## AgBaTeF in P4/nmm
r2SCAN meta-GGA results
formation energy: -2.2 eV/atom